Formula  Space group  Case  Functional  Remark  Result
TiAl  P4/mmm  interstitial S, under 1 bar of S2, if no compound forms  PBEsol on rescaled r2SCAN geometries  not checked against measurements; run without spin, though r2SCAN would give the crystal moments; beyond the dilute limit, so only a formal value  log₁₀ c_eq (dissolved S atoms per host atom, T = 100 °C) 3.3; log₁₀ c_eq (dissolved S atoms per host atom, T = 400 °C) -0.6
cubic IrAl  Pm-3m, cubic  interstitial S atom, H2S and H2 partial pressures of 1 bar each, compound formation neglected  RPBE on rescaled r2SCAN geometries  not checked against measurements; the real crystal is probably full of vacancies, unlike this ideal one; the small cell strains the interstitial, raising its energy  log₁₀ c_eq (dissolved S atoms per host atom, T = 100 °C) -89.0; log₁₀ c_eq (dissolved S atoms per host atom, T = 400 °C) -50.3; log₁₀ c_eq (dissolved S atoms per host atom, T = 800 °C) -32.2
Rh  Fm-3m  S trapped at a vacancy, vacancies in equilibrium, under 1 bar each of H2S and H2, if no compound forms  RPBE on rescaled r2SCAN geometries  not checked against measurements  log₁₀ c_eq (dissolved S atoms per host atom, T = 100 °C) -20.1; log₁₀ c_eq (dissolved S atoms per host atom, T = 400 °C) -11.6; log₁₀ c_eq (dissolved S atoms per host atom, T = 800 °C) -7.6
cubic CoAl  Pm-3m, cubic  interstitial S atom, H2S and H2 partial pressures of 1 bar each, compound formation neglected  r2SCAN meta-GGA  not checked against measurements; run without spin, though r2SCAN would give the crystal moments; the small cell strains the interstitial, raising its energy  log₁₀ c_eq (dissolved S atoms per host atom, T = 100 °C) -86.1; log₁₀ c_eq (dissolved S atoms per host atom, T = 400 °C) -48.7; log₁₀ c_eq (dissolved S atoms per host atom, T = 800 °C) -31.3
tetragonal CuAl2  I4/mcm, tetragonal  interstitial S atom, P_S2 = 1 bar, solid solution only, compounds not considered  RPBE on rescaled r2SCAN geometries  not checked against measurements  log₁₀ c_eq (dissolved S atoms per host atom, T = 100 °C) -5.2; log₁₀ c_eq (dissolved S atoms per host atom, T = 400 °C) -5.3; log₁₀ c_eq (dissolved S atoms per host atom, T = 800 °C) -5.3
cubic Al3Sc  Pm-3m, cubic  interstitial S atom, P_S2 = 1 bar, solid solution only, compounds not considered  PBEsol on rescaled r2SCAN geometries  not checked against measurements  log₁₀ c_eq (dissolved S atoms per host atom, T = 100 °C) -21.3; log₁₀ c_eq (dissolved S atoms per host atom, T = 400 °C) -13.6; log₁₀ c_eq (dissolved S atoms per host atom, T = 800 °C) -10.0
cubic TiN  Fm-3m, cubic  interstitial S atom, S_N plus the kicked-out N atom, p_S2 = 1 bar, competing compounds not considered  RPBE on rescaled r2SCAN geometries  not checked against measurements; the small cell strains the interstitial, raising its energy  log₁₀ c_eq (dissolved S atoms per host atom, T = 100 °C) -92.9; log₁₀ c_eq (dissolved S atoms per host atom, T = 400 °C) -53.5; log₁₀ c_eq (dissolved S atoms per host atom, T = 800 °C) -35.2
cubic Ir  Fm-3m, cubic  interstitial S atom, H2S and H2 partial pressures of 1 bar each, compound formation neglected  RPBE on rescaled r2SCAN geometries  not checked against measurements; the small cell strains the interstitial, raising its energy  log₁₀ c_eq (dissolved S atoms per host atom, T = 100 °C) -71.8; log₁₀ c_eq (dissolved S atoms per host atom, T = 400 °C) -41.2; log₁₀ c_eq (dissolved S atoms per host atom, T = 800 °C) -26.9